r²SCAN run on TiSi2 (space group Fddd), C migration by the interstitial mechanism, with a the shortest axis and c the longest, at the highest saddle for diffusion along [100], C next to 3 Si and 2 Ti finished: lower C vibrational frequency ħω normal to the jump path in a rigid host lattice = 41 meV, upper local-mode energy ħω_⊥ of carbon transverse to the path (frozen host) = 80 meV